Task: estimate the result of a mean-field microkinetic model on r2SCAN+rVV10//rev-vdW-DF2 (worse than guessing on published processes) for thermal ALD of Rh on Rh(211) from Rh(acac)(cod), then NH3 (doses: 10 Pa for 2 s then 100 Pa for 10 s, with 5 s purges, acac: acetylacetonate, cod: 1,5-cyclooctadiene) (remark: this model missed its lab check; every site acts as a step edge in the model; the precursor already loosens a ligand as it lands; the model has no sink for the precursor's carbon, so any that stays limits growth; the slab's lower magnetic state isn't used; self-limited growth).
Answer: net Rh growth per cycle (400 °C) 1.1 atoms/nm²